Relaxed structures from a DFT study of B on Si's site next to Se on Si's site in Si (Fd-3m)

They can include metastable forms and reference structures, such as a clean host or a free molecule. Learned potentials proposed many of the starting structures, and made any amorphous part.

A periodic cell (BSeSi254, charge +1), relaxed in HSE06:
256
Lattice="-10.8781 10.8781 10.8781 10.8781 -10.8781 10.8781 10.8781 10.8781 -10.8781" pbc="T T T"
Si 9.517 9.518 -9.519
Si 8.158 10.876 -8.157
Si 6.8 9.517 -6.795
Si 12.232 9.517 -6.803
Si 10.873 5.437 -5.439
Si 8.159 8.155 -5.434
Si 13.594 8.157 -5.445
Si 5.445 10.877 -5.431
Si 10.877 10.877 -5.439
Si 9.513 4.078 -4.08
Si 14.961 4.085 -4.073
Si 6.795 6.795 -4.08
Si 12.236 6.802 -4.081
Si 4.079 9.517 -4.079
Si 9.52 9.521 -4.073
Si 6.808 12.237 -4.068
Si 10.873 2.719 -2.721
Si 8.155 5.438 -2.72
Si 13.587 5.445 -2.713
Si 5.439 8.156 -2.72
Si 10.879 8.153 -2.713
Si 2.721 10.879 -2.72
Si 8.174 10.88 -2.7
Si 5.442 13.602 -2.72
Si 1.361 4.077 -1.362
Si 6.795 4.078 -1.363
Si 12.236 4.077 -1.356
Si 17.683 4.071 -1.366
Si 4.078 6.788 -1.37
Si 9.511 6.801 -1.357
Si 1.363 9.518 -1.36
Si 6.798 9.518 -1.359
Si 4.08 12.241 -1.361
Si 0 -0.001 0
Si 5.439 0.002 0
Si 2.72 2.719 0
Si 8.159 2.724 -0.003
Si 13.594 2.713 -0.001
Si 19.037 2.715 0.001
Si 0.004 5.438 0.001
Si 5.439 5.438 -0.002
Si 10.879 5.445 -0.005
Si 16.316 5.418 0.001
Si 13.54 8.116 -0.043
Si 2.722 8.153 -0.005
Si 8.155 8.161 0.003
Si 0.006 10.881 -0.001
Si 5.439 10.88 0
Si 2.72 13.605 -0.006
Si 2.717 19.036 0
Si 9.517 -1.361 1.359
Si 1.356 1.362 1.359
Si 6.8 1.363 1.359
Si 12.232 1.356 1.359
Si 17.677 1.356 1.36
Si 4.079 4.08 1.359
Si 9.52 4.085 1.363
Si 14.954 4.068 1.363
Si 1.363 6.798 1.36
Si 6.798 6.799 1.36
Si 12.221 6.802 1.397
Si -1.349 9.521 1.363
Si 4.08 9.516 1.358
Si 9.518 9.518 1.36
Si 1.363 12.243 1.359
Si 6.8 12.237 1.361
Si 4.08 14.958 1.359
Si 1.356 17.675 1.359
Si 10.878 -2.72 2.719
Si 16.317 -2.72 2.722
Si 2.718 0 2.718
Si 8.158 0.001 2.718
Si 13.597 -0.002 2.72
Si -0.005 2.724 2.721
Si 5.445 2.727 2.719
Si 10.877 2.719 2.719
Si 16.318 2.713 2.723
Si -2.726 5.445 2.73
Si 2.721 5.438 2.721
Si 13.597 5.428 2.72
Si 8.174 5.459 2.722
Si 0.006 8.157 2.723
Si 5.439 8.158 2.722
Si 10.911 8.222 2.74
Si -2.709 10.878 2.72
Si 2.721 10.879 2.72
Si 8.162 10.881 2.723
Si 0 13.598 2.719
Si 5.439 13.597 2.719
Si 2.718 16.317 2.718
Si -0.008 19.03 2.719
Si 6.799 -1.36 4.076
Si 12.235 -1.361 4.082
Si -1.362 1.361 4.08
Si 4.08 1.364 4.076
Si 9.516 1.359 4.081
Si 14.958 1.356 4.085
Si 1.358 4.081 4.08
Si 6.808 4.09 4.079
Si 12.232 4.077 4.085
Si 17.673 4.077 4.081
Si -1.358 6.802 4.081
Si 4.08 6.797 4.083
Si 9.543 6.827 4.078
Si 14.92 6.802 4.096
Si 1.363 9.517 4.085
Si 6.8 9.519 4.078
Si -4.083 9.555 4.097
Si -1.358 12.243 4.085
Si 4.08 12.241 4.082
Si 1.359 14.959 4.081
Si -1.371 17.668 4.079
Si 10.878 -5.439 5.439
Si 8.159 -2.719 5.435
Si 13.598 -2.72 5.439
Si 5.439 0.003 5.433
Si 10.873 0.001 5.444
Si -2.718 2.719 5.444
Si 2.72 2.72 5.439
Si 8.16 2.724 5.439
Si 13.598 2.719 5.44
Si -5.434 5.445 5.438
Si -0.001 5.437 5.444
Si 5.442 5.438 5.444
Si 10.879 5.448 5.438
Si -2.726 8.153 5.438
Si 2.72 8.152 5.447
Si 8.164 8.163 5.438
Si 0 10.877 5.44
Si 5.439 10.877 5.439
Si -2.729 13.596 5.438
Si 2.718 13.602 5.444
Si 6.804 -4.086 6.791
Si 12.239 -4.082 6.797
Si 4.076 -1.357 6.788
Si 9.512 -1.364 6.805
Si 1.354 1.365 6.797
Si 6.795 1.361 6.797
Si 12.236 1.36 6.801
Si -1.359 4.078 6.804
Si 4.076 4.077 6.805
Si 9.519 4.084 6.798
Si 14.954 4.085 6.797
Si -4.082 6.801 6.806
Si 1.36 6.789 6.81
Si 6.802 6.802 6.798
Si 12.239 6.827 6.774
Si -6.8 9.518 6.799
Si -1.366 9.521 6.797
Si 4.08 9.518 6.8
Si 9.545 9.523 6.772
Si -4.108 12.236 6.774
Si 1.359 12.239 6.801
Si 6.801 12.236 6.797
Si 13.598 -5.456 8.143
Si 5.438 -2.72 8.138
Si 2.719 0 8.148
Si 13.595 5.459 8.143
Si -2.74 10.88 8.143
Si 8.174 10.877 8.143
Si 10.878 -8.159 8.159
Si 8.16 -5.441 8.157
Si 10.882 -2.719 8.158
Si 8.152 0.01 8.165
Si 0 2.718 8.168
Si 5.444 2.718 8.165
Si 10.878 2.724 8.157
Si -2.719 5.438 8.162
Si 2.717 5.423 8.179
Si 8.159 5.442 8.158
Si -5.442 8.161 8.162
Si -0.005 8.155 8.158
Si 5.44 8.158 8.158
Si 10.879 8.163 8.153
Si 2.718 10.876 8.158
Si -5.444 13.596 8.153
Si 5.438 13.593 8.158
Si 4.109 -4.08 9.518
Si 9.526 -4.086 9.513
Si 6.799 -1.391 9.518
Si 1.342 -1.323 9.522
Si -1.335 1.358 9.547
Si 4.042 1.376 9.521
Si 9.52 1.361 9.522
Si -4.076 4.078 9.522
Si 1.361 4.054 9.547
Si 6.796 4.086 9.521
Si 12.238 4.09 9.509
Si -6.799 6.799 9.519
Si -1.359 6.795 9.522
Si 4.079 6.799 9.519
Si 9.519 6.802 9.515
Si -9.518 9.519 9.517
Si -4.08 9.518 9.519
Si 1.356 9.517 9.517
Si 6.808 9.519 9.509
Si -6.801 12.237 9.517
Si -1.371 12.237 9.509
Si 4.079 12.234 9.518
Si 5.482 0.057 10.835
Si 8.179 -2.719 10.879
Si 0.033 0.02 10.942
Si -2.714 2.718 10.883
Si 2.699 2.686 10.942
Si 8.152 2.718 10.873
Si -5.438 5.438 10.878
Si 0.001 5.433 10.883
Si 5.436 5.442 10.881
Si 10.873 5.438 10.875
Si -2.719 8.156 10.878
Si 2.717 8.158 10.878
Si 8.159 8.158 10.877
Si -0.008 10.877 10.872
Si 5.444 10.875 10.873
Si 9.512 -6.793 12.234
Si 6.799 -4.08 12.207
Si -1.333 4.052 12.243
Si 4.079 4.079 12.238
Si 9.512 4.077 12.241
Si -4.07 6.788 12.239
Si 1.36 6.797 12.24
Si 6.798 6.799 12.238
Si -6.798 9.516 12.237
Si 4.081 9.517 12.236
Se 3.986 -1.267 12.331
Si 6.795 1.376 12.275
Si 1.481 1.238 12.379
Si 0.037 2.682 13.602
Si 5.375 2.686 13.618
Si -2.704 5.423 13.597
Si 2.716 5.435 13.601
Si 8.138 5.423 13.6
Si -5.435 8.153 13.595
Si 5.481 -2.763 13.655
B 2.614 0.105 13.703
Si 1.481 -1.219 14.836
Si 3.938 1.238 14.836
Si -1.356 1.363 14.961
Si -4.077 4.077 14.956
Si 1.356 4.075 14.961
Si 6.77 4.054 14.956
Si -6.799 6.798 14.954
Si -1.358 6.796 14.956
Si 4.077 6.797 14.957
Si 2.699 -2.656 16.284
Si 0.037 0.004 16.28
Si 5.375 0.02 16.284
Si -2.72 2.719 16.317
Si 2.714 2.682 16.28
Si -5.44 5.438 16.313
Si 5.434 5.433 16.316
Si 1.356 1.363 17.673
Si -1.359 4.077 17.676
Si 4.074 4.052 17.651
Si 2.716 0.003 19.033
Si -1.358 1.358 20.394

A periodic cell (BSeSi254, net moment 1 μB), relaxed in HSE06:
256
Lattice="-10.8781 10.8781 10.8781 10.8781 -10.8781 10.8781 10.8781 10.8781 -10.8781" pbc="T T T"
Si 9.518 9.518 -9.519
Si 8.158 10.878 -8.158
Si 6.798 9.518 -6.798
Si 12.234 9.518 -6.8
Si 10.875 5.439 -5.437
Si 8.156 8.157 -5.437
Si 5.445 10.879 -5.432
Si 9.513 4.078 -4.08
Si 14.959 4.083 -4.076
Si 6.796 6.795 -4.081
Si 12.237 6.803 -4.077
Si 4.08 9.518 -4.079
Si 9.517 9.52 -4.077
Si 6.808 12.238 -4.068
Si 4.078 14.96 -4.078
Si 10.875 2.722 -2.719
Si 8.158 5.44 -2.719
Si 13.594 5.446 -2.713
Si 5.44 8.158 -2.72
Si 10.878 8.16 -2.715
Si 2.72 10.879 -2.719
Si 8.175 10.881 -2.701
Si 5.441 13.6 -2.718
Si 14.958 1.359 -1.359
Si 1.36 4.078 -1.362
Si 6.796 4.078 -1.364
Si 12.237 4.082 -1.356
Si 4.079 6.79 -1.369
Si 9.516 6.802 -1.357
Si 1.361 9.518 -1.359
Si 6.8 9.519 -1.358
Si 4.08 12.239 -1.359
Si 13.523 8.104 -0.055
Si 0.001 -0.001 -0.001
Si 5.438 0.001 -0.001
Si 2.72 2.719 -0.001
Si 8.156 2.722 -0.002
Si 13.596 2.718 0
Si 0.002 5.438 0
Si 5.44 5.439 -0.001
Si 10.878 5.444 0.001
Si 16.317 5.43 0
Si 2.722 8.154 -0.005
Si 8.16 8.163 0.004
Si 0.002 10.88 0
Si 5.44 10.879 0.001
Si 2.719 13.605 -0.006
Si 9.518 -1.36 1.359
Si 1.359 1.361 1.359
Si 6.798 1.361 1.359
Si 12.234 1.358 1.359
Si 17.676 1.359 1.359
Si 4.08 4.08 1.359
Si 9.517 4.082 1.361
Si 14.954 4.077 1.363
Si 1.361 6.799 1.359
Si 6.8 6.8 1.36
Si 12.22 6.802 1.387
Si -1.357 9.522 1.363
Si 4.08 9.516 1.358
Si 9.526 9.519 1.36
Si 1.361 12.242 1.359
Si 6.803 12.236 1.361
Si -1.362 14.959 1.361
Si 4.08 14.958 1.359
Si 1.358 17.678 1.359
Si 16.316 -2.721 2.72
Si 2.72 0 2.719
Si 8.158 0.001 2.719
Si 13.598 -0.001 2.719
Si -0.002 2.722 2.72
Si 5.445 2.727 2.72
Si 10.876 2.72 2.72
Si 16.317 2.718 2.721
Si 2.72 5.44 2.72
Si 13.595 5.438 2.722
Si 8.175 5.458 2.722
Si 0.002 8.159 2.721
Si 5.44 8.16 2.721
Si 10.921 8.221 2.741
Si -2.718 10.881 2.722
Si 2.72 10.878 2.719
Si 8.166 10.88 2.721
Si -0.001 13.6 2.72
Si 5.44 13.597 2.719
Si 2.719 16.318 2.719
Si -0.007 19.031 2.72
Si 4.08 -4.079 4.078
Si 6.798 -1.36 4.078
Si 12.237 -1.361 4.08
Si -1.362 1.362 4.08
Si 4.08 1.364 4.078
Si 9.516 1.36 4.081
Si 14.958 1.358 4.083
Si 1.358 4.081 4.08
Si 6.808 4.09 4.079
Si 12.234 4.08 4.083
Si -1.363 6.803 4.08
Si 4.08 6.8 4.081
Si 9.546 6.829 4.075
Si 14.93 6.802 4.097
Si -4.082 9.546 4.098
Si 1.361 9.518 4.083
Si 6.803 9.52 4.078
Si -1.36 12.241 4.083
Si 4.08 12.239 4.08
Si 1.359 14.96 4.081
Si -1.371 17.668 4.079
Si 2.718 -2.719 5.437
Si 8.159 -2.72 5.436
Si 13.599 -2.721 5.438
Si -0.002 0.001 5.44
Si 5.439 0.002 5.437
Si 10.876 0 5.441
Si -2.72 2.722 5.442
Si 2.719 2.721 5.44
Si 8.158 2.723 5.441
Si 13.597 2.72 5.441
Si -5.44 5.444 5.439
Si -0.002 5.439 5.442
Si 5.441 5.441 5.441
Si 10.879 5.449 5.438
Si -2.725 8.16 5.439
Si 2.718 8.153 5.446
Si 8.165 8.162 5.438
Si -0.001 10.879 5.441
Si 5.44 10.877 5.438
Si -2.73 13.596 5.438
Si 2.719 13.6 5.441
Si 9.519 -6.799 6.798
Si 6.802 -4.082 6.795
Si 12.239 -4.082 6.797
Si 4.076 -1.356 6.796
Si 9.515 -1.361 6.802
Si 1.356 1.363 6.799
Si 6.795 1.361 6.801
Si 12.236 1.36 6.801
Si -1.359 4.078 6.804
Si 4.078 4.081 6.801
Si 9.519 4.085 6.798
Si -4.082 6.802 6.801
Si 1.36 6.789 6.81
Si 6.803 6.802 6.797
Si 12.242 6.829 6.771
Si -1.362 9.52 6.8
Si 4.08 9.518 6.799
Si 9.543 9.524 6.774
Si -4.11 12.234 6.771
Si 1.359 12.24 6.801
Si 6.801 12.237 6.797
Si 13.6 -5.454 8.144
Si 5.439 -2.72 8.149
Si 13.595 5.458 8.142
Si -2.739 10.881 8.142
Si 8.173 10.876 8.144
Si 8.159 -5.44 8.158
Si 10.881 -2.72 8.158
Si 2.717 0.003 8.157
Si 8.152 0.004 8.165
Si 0.001 2.718 8.169
Si 5.438 2.72 8.164
Si 10.876 2.723 8.159
Si -2.72 5.44 8.159
Si 2.717 5.423 8.178
Si 8.158 5.44 8.159
Si -5.443 8.163 8.157
Si -0.002 8.157 8.161
Si 5.44 8.158 8.158
Si 10.879 8.162 8.152
Si 2.719 10.878 8.159
Si -5.443 13.596 8.152
Si 5.439 13.595 8.158
Si 6.802 -6.802 9.516
Si 4.097 -4.077 9.52
Si 9.522 -4.082 9.516
Si 6.796 -1.378 9.521
Si 1.341 -1.332 9.521
Si -1.332 1.356 9.548
Si 4.052 1.378 9.521
Si 9.516 1.361 9.523
Si -4.075 4.078 9.521
Si 1.364 4.052 9.549
Si 6.796 4.082 9.521
Si 12.238 4.09 9.509
Si -6.799 6.8 9.517
Si -1.358 6.795 9.521
Si 4.079 6.798 9.52
Si 9.52 6.802 9.514
Si -4.081 9.519 9.517
Si 1.358 9.518 9.519
Si 6.808 9.519 9.51
Si -6.801 12.236 9.514
Si -1.371 12.238 9.509
Si 5.493 0.074 10.824
Si 8.159 -8.161 10.878
Si 8.168 -2.72 10.878
Si 0.043 0.022 10.94
Si -2.713 2.718 10.882
Si 2.698 2.677 10.94
Si 8.153 2.72 10.879
Si -5.438 5.439 10.877
Si 0.001 5.433 10.882
Si 5.435 5.438 10.882
Si 10.876 5.441 10.876
Si -8.16 8.16 10.877
Si -2.719 8.158 10.877
Si 2.718 8.158 10.879
Si 8.159 8.158 10.877
Si -0.007 10.879 10.872
Si 5.444 10.876 10.874
Si 9.515 -6.796 12.236
Si 6.797 -4.077 12.22
Si -1.335 4.054 12.244
Si 4.079 4.072 12.238
Si -4.071 6.79 12.238
Si 1.361 6.795 12.24
Si 6.797 6.798 12.238
Si -6.797 9.516 12.237
Si 4.081 9.518 12.236
Se 3.971 -1.252 12.346
Si 6.796 1.378 12.265
Si 1.485 1.234 12.39
Si 8.152 -5.432 13.602
Si 0.038 2.681 13.596
Si 5.377 2.677 13.619
Si -2.705 5.424 13.596
Si 2.718 5.431 13.6
Si 8.14 5.423 13.6
Si -5.435 8.154 13.595
Si 0.001 8.157 13.597
Si 5.494 -2.774 13.672
B 2.611 0.108 13.706
Si 1.485 -1.208 14.832
Si 3.927 1.234 14.832
Si 6.794 -6.796 14.958
Si -1.352 1.363 14.96
Si -4.077 4.078 14.957
Si 1.357 4.071 14.96
Si 6.769 4.052 14.953
Si -1.358 6.796 14.957
Si 4.078 6.795 14.956
Si 2.698 -2.658 16.275
Si 0.038 -0.002 16.279
Si 5.377 0.022 16.274
Si -2.718 2.719 16.316
Si 2.721 2.681 16.279
Si -5.439 5.438 16.315
Si 0.001 5.437 16.316
Si 5.435 5.433 16.316
Si 4.079 -1.359 17.669
Si 1.357 1.363 17.669
Si 4.074 4.055 17.652
Si 2.718 0.002 19.029
Si 0.001 2.719 19.035
Si 1.361 -1.358 20.393
Si -1.358 1.359 20.394

A periodic cell (BSeSi254, charge +1), relaxed in DD-r2SCAN (8.5% exact exchange):
256
Lattice="-10.8755 10.8755 10.8755 10.8755 -10.8755 10.8755 10.8755 10.8755 -10.8755" pbc="T T T"
Si 9.514 9.515 -9.516
Si 8.156 10.874 -8.155
Si 6.798 9.515 -6.793
Si 12.229 9.515 -6.8
Si 10.869 5.436 -5.437
Si 8.157 8.154 -5.432
Si 13.59 8.156 -5.443
Si 5.443 10.875 -5.43
Si 10.873 10.875 -5.437
Si 9.51 4.077 -4.079
Si 14.956 4.082 -4.074
Si 6.793 6.794 -4.079
Si 12.232 6.801 -4.079
Si 4.078 9.516 -4.077
Si 9.517 9.519 -4.072
Si 6.805 12.235 -4.067
Si 10.869 2.719 -2.72
Si 8.153 5.437 -2.719
Si 13.583 5.441 -2.715
Si 5.437 8.155 -2.719
Si 10.876 8.152 -2.711
Si 2.72 10.877 -2.719
Si 8.171 10.878 -2.699
Si 5.439 13.6 -2.719
Si 4.076 1.359 -1.36
Si 1.36 4.077 -1.36
Si 6.793 4.077 -1.362
Si 12.232 4.077 -1.356
Si 17.678 4.07 -1.365
Si 4.077 6.789 -1.367
Si 9.509 6.8 -1.357
Si 1.362 9.516 -1.359
Si 6.795 9.516 -1.358
Si 4.078 12.239 -1.361
Si -0.001 -0.001 0.001
Si 5.437 0.002 0
Si 2.719 2.719 0.001
Si 8.157 2.724 -0.002
Si 13.59 2.713 0
Si 19.032 2.714 0.002
Si 0.004 5.437 0.002
Si 5.437 5.437 -0.001
Si 10.876 5.445 -0.004
Si 16.313 5.416 0
Si 13.542 8.108 -0.048
Si 2.721 8.153 -0.004
Si 8.152 8.159 0.003
Si 0.005 10.879 0
Si 5.437 10.878 0
Si 2.718 13.602 -0.006
Si 2.716 19.032 0
Si 4.079 -1.361 1.359
Si 9.514 -1.36 1.359
Si 14.954 -1.36 1.359
Si 1.356 1.362 1.359
Si 6.798 1.363 1.359
Si 12.229 1.356 1.359
Si 17.672 1.356 1.36
Si 4.078 4.079 1.359
Si 9.517 4.085 1.363
Si 14.95 4.067 1.363
Si 1.362 6.797 1.36
Si 6.795 6.798 1.36
Si 12.22 6.802 1.395
Si -1.35 9.519 1.363
Si 4.078 9.515 1.359
Si 9.514 9.517 1.361
Si 1.362 12.24 1.359
Si 6.797 12.234 1.361
Si 4.078 14.955 1.359
Si 1.354 17.671 1.359
Si 10.875 -2.719 2.718
Si 16.312 -2.719 2.721
Si 2.717 0 2.718
Si 8.156 0.002 2.717
Si 13.593 -0.001 2.72
Si -0.004 2.722 2.721
Si 5.443 2.726 2.719
Si 10.873 2.719 2.719
Si 16.313 2.713 2.723
Si -2.723 5.441 2.73
Si 2.72 5.437 2.721
Si 13.593 5.428 2.72
Si 8.171 5.458 2.721
Si 0.005 8.156 2.723
Si 5.437 8.156 2.721
Si 10.908 8.22 2.738
Si -2.71 10.876 2.72
Si 2.719 10.876 2.72
Si 8.158 10.879 2.723
Si -0.001 13.595 2.719
Si 5.436 13.594 2.718
Si 2.716 16.313 2.717
Si -0.009 19.026 2.719
Si 14.951 -4.08 4.078
Si 6.796 -1.359 4.075
Si 12.232 -1.36 4.081
Si -1.363 1.361 4.079
Si 4.078 1.365 4.075
Si 9.513 1.36 4.08
Si 14.953 1.356 4.084
Si 1.357 4.08 4.079
Si 6.805 4.089 4.079
Si 12.229 4.076 4.084
Si 17.668 4.077 4.081
Si -1.359 6.801 4.081
Si 4.078 6.795 4.083
Si 9.541 6.825 4.077
Si 14.918 6.802 4.093
Si 1.362 9.515 4.084
Si 6.797 9.517 4.078
Si -4.084 9.551 4.093
Si -1.359 12.24 4.084
Si 4.078 12.237 4.081
Si 1.358 14.956 4.08
Si -1.372 17.664 4.079
Si 10.873 -5.435 5.439
Si 8.156 -2.718 5.434
Si 13.594 -2.719 5.438
Si 5.437 0.003 5.432
Si 10.871 0.002 5.441
Si -2.719 2.719 5.443
Si 2.718 2.72 5.438
Si 8.157 2.724 5.438
Si 13.594 2.719 5.439
Si -5.434 5.445 5.436
Si -0.001 5.436 5.443
Si 5.439 5.437 5.443
Si 10.876 5.447 5.437
Si -2.727 8.152 5.437
Si 2.718 8.15 5.446
Si 8.161 8.161 5.437
Si -0.001 10.875 5.439
Si 5.436 10.875 5.438
Si -2.73 13.593 5.437
Si 2.716 13.598 5.441
Si 8.153 13.596 5.439
Si 5.435 16.313 5.434
Si 9.516 -6.799 6.796
Si 6.802 -4.085 6.789
Si 12.236 -4.08 6.796
Si 4.075 -1.357 6.787
Si 9.511 -1.363 6.802
Si 1.353 1.365 6.796
Si 6.793 1.361 6.796
Si 12.232 1.36 6.8
Si -1.36 4.077 6.803
Si 4.074 4.076 6.804
Si 9.516 4.084 6.797
Si 14.95 4.085 6.795
Si -4.082 6.8 6.804
Si 1.359 6.788 6.809
Si 6.799 6.8 6.796
Si 12.236 6.825 6.772
Si -6.799 9.517 6.799
Si -1.367 9.519 6.795
Si 4.078 9.515 6.798
Si 9.537 9.52 6.775
Si -4.108 12.233 6.772
Si 1.358 12.236 6.8
Si 6.797 12.233 6.796
Si 13.594 -5.451 8.144
Si 5.437 -2.719 8.136
Si 2.718 0 8.147
Si 13.591 5.458 8.142
Si -2.74 10.877 8.142
Si 8.169 10.875 8.144
Si 10.873 -8.156 8.159
Si 8.157 -5.44 8.155
Si 10.879 -2.718 8.156
Si 8.152 0.01 8.161
Si 0 2.718 8.167
Si 5.441 2.717 8.164
Si 10.874 2.724 8.156
Si -2.719 5.437 8.16
Si 2.716 5.422 8.177
Si 8.156 5.44 8.156
Si -5.442 8.16 8.16
Si -0.006 8.154 8.156
Si 5.438 8.157 8.156
Si 10.876 8.161 8.152
Si 2.716 10.874 8.157
Si -5.444 13.593 8.152
Si 5.435 13.59 8.156
Si 4.108 -4.084 9.511
Si 9.524 -4.085 9.51
Si 6.801 -1.39 9.511
Si 1.344 -1.325 9.521
Si -1.335 1.357 9.545
Si 4.042 1.373 9.521
Si 9.517 1.361 9.52
Si -4.076 4.077 9.519
Si 1.36 4.053 9.545
Si 6.794 4.085 9.519
Si 12.234 4.089 9.507
Si -6.799 6.798 9.517
Si -1.359 6.794 9.519
Si 4.077 6.798 9.517
Si 9.516 6.8 9.513
Si -9.517 9.517 9.515
Si -4.08 9.516 9.517
Si 1.354 9.515 9.515
Si 6.805 9.516 9.508
Si -1.372 12.235 9.507
Si 4.077 12.231 9.516
Si 5.485 0.052 10.827
Si 8.177 -2.719 10.875
Si 0.032 0.018 10.94
Si -2.715 2.717 10.881
Si 2.699 2.685 10.94
Si 8.148 2.717 10.871
Si -5.437 5.437 10.876
Si 0.001 5.432 10.881
Si 5.434 5.441 10.879
Si 10.869 5.437 10.873
Si -2.719 8.155 10.876
Si 2.716 8.156 10.876
Si 8.156 8.157 10.875
Si -0.009 10.875 10.87
Si 5.441 10.873 10.872
Si 9.511 -6.793 12.232
Si 6.801 -4.084 12.205
Si -1.338 4.056 12.239
Si 4.076 4.079 12.236
Si 9.509 4.076 12.239
Si -4.071 6.789 12.236
Si 1.359 6.796 12.237
Si 6.795 6.798 12.236
Se 4 -1.282 12.312
Si 6.791 1.373 12.27
Si 1.47 1.247 12.377
Si 5.485 -2.767 13.647
Si 0.029 2.689 13.603
Si 5.373 2.685 13.613
Si -2.706 5.424 13.594
Si 2.714 5.435 13.598
Si 8.136 5.422 13.597
Si -5.435 8.153 13.592
B 2.576 0.142 13.737
Si 1.47 -1.218 14.842
Si 3.936 1.247 14.842
Si -1.359 1.364 14.959
Si -4.078 4.077 14.952
Si 1.354 4.077 14.959
Si 6.768 4.053 14.952
Si -6.799 6.797 14.951
Si -1.359 6.796 14.952
Si 2.7 -2.655 16.28
Si 0.029 0.008 16.284
Si 5.373 0.018 16.28
Si 2.71 2.689 16.284
Si 5.432 5.432 16.312
Si 1.354 1.364 17.672
Si 4.073 4.056 17.651
Si 2.715 0.003 19.03
Si -1.359 1.357 20.391
